I2Mg2Te (space group R-3m, rhombohedral), (0001) surface plane
functional: r2SCAN+rVV10
surface energy: 0.11 J/m²

Lu2Se4Zn (space group Fd-3m, cubic), (311) surface plane
functional: r²SCAN
surface energy: 0.65 J/m²

KNa2BaFeTi3Si4O18 (space group P1), (001) surface
functional: r2SCAN+U
surface energy: 0.59 J/m²

Sc2MgHg (space group Fm-3m), (100) surface
functional: r2SCAN+rVV10
surface energy: 1.39 J/m²

Nb4SiZn (space group P4/mcc, tetragonal), (310) surface plane
functional: r²SCAN
surface energy: 2.50 J/m²

orthorhombic N4Zr3, (101) surface plane
functional: r2SCAN+rVV10
surface energy: 2.00 J/m²

Ag2TeI4 (space group C2/m), (22-1) surface
functional: r2SCAN+rVV10
surface energy: 0.15 J/m²

NiO6Si2Zn (space group C2/c, monoclinic), (010) surface plane
functional: r²SCAN
surface energy: 0.94 J/m²

AlNb5Sn2 (space group I4/mcm, tetragonal), (411) surface plane
functional: r²SCAN
surface energy: 1.99 J/m²

A15 V3Si (space group Pm-3n), (321) surface
functional: GGA-PBEsol
surface energy: 2.88 J/m²

Li2Si3Sm2 (space group Cmcm, orthorhombic), (021) surface plane
functional: r²SCAN
surface energy: 1.24 J/m²

Nb3Se4 (space group P6_3/m, hexagonal), (21-30) surface plane
functional: r²SCAN
surface energy: 0.75 J/m²

Mo3Al2Si4 (space group C2), (010) surface
functional: r²SCAN
surface energy: 2.30 J/m²

BiCo3Li2O8 (space group R-3m, rhombohedral), (0001) surface plane, spin-restricted
functional: r2SCAN+U
surface energy: 1.18 J/m²

half-Heusler NbRuSb, (110) surface plane
functional: r²SCAN
surface energy: 1.97 J/m²

Fe6RhGe (space group P4/mmm), (100) surface
functional: r²SCAN
surface energy: 2.04 J/m²